formula & symmetry & case & functional & remark & result \\
\hline
tetragonal barium titanium oxide & P4mm & Pd_Ba & HSE06 & the perfect host is probably unstable at 0 K; a charge may not be stable & lowest stable charge -2 e \\
clean (110) surface of tantalum & - & Cl atom (bonded to Hf, and to Ta of the surface; one of 2 alike) of intact adsorbed HfCl4, surface coverage 0.81 nm⁻² & r2SCAN on r2SCAN+rVV10 geometries & partly dissociated, with a bond stretched by over 18% & Bader charge of Cl (ground state) -0.71 e; Bader charge of Cl (with the core hole, counting its charge) -0.10 e; adsorbate's gain of Bader electrons with the core hole (which overstates the charge transfer) 0.67 \\
acetic acid on clean Ru(10-10) & - & non-dissociative adsorption, θ = 1.09 nm⁻² & r2SCAN+rVV10 & - & deformation energy of the surface 0.12 eV; deformation energy of the adsorbate 1.24 eV; interaction energy of the deformed adsorbate and surface -2.70 eV; nonlocal dispersion term of the adsorption energy -0.41 eV \\
subsurface O interstitial in N-terminated ε-TaN(10-11) & - & 4 O adatoms per cell (4.8 nm⁻²), the most weakly bound one moved to its preferred subsurface site no deeper than 2.15 Å while the rest remain adsorbed & RPBE on rescaled rev-vdW-DF2 geometries & the same calculation in rev-vdW-DF2 missed its lab check on pure metals; metastable, as a structure with another adatom moved lies lower & energy relative to O on the surface 1.73 eV \\